| Crystal | Space group | Case | Theory | Remark | ¹⁷O hyperfine coupling (Axx + Ayy + Azz)/3 [MHz] | ¹⁷O dipolar hyperfine coupling T (A∥ = a_iso + 2T) [MHz] | ¹⁷O quadrupolar coupling constant CQ [MHz] | Voronoi spin population of the atom [electrons] |
|---|---|---|---|---|---|---|---|---|
| o-HfO2 | No. 29 | W_Hf center, charge 0, spin 1, about C1 symmetry, nucleus: O with 1 W at 2.10 Å and 3 Hf at 2.15 to 2.25 Å, 2.1 Å from the atom with the most spin | PBEsol on HSE06 geometries | the electron may be partly the host's own | 1.61 | 1.93 | 1.59 | 0.068 |